DFT results

Within r²SCAN-D4//rev-vdW-DF2, solid Ga(NMe3)H3 (molecular crystal, space group R3) (remark: the same calculation in rev-vdW-DF2 missed its lab check on differences between like compounds; melting and decomposition are ignored; this method overstates metal-organics' vapor pressures, on average over tenfold) is found to have a log10 VP (Pa, -50 °C) of -0.4, a log10 VP (Pa, 0 °C) of 2.2, a log10 VP (Pa, 25 °C) of 3.2, a log10 VP (Pa, 50 °C) of 4.0 and a temperature at which the vapour pressure of the solid reaches 1 Torr of 271 K.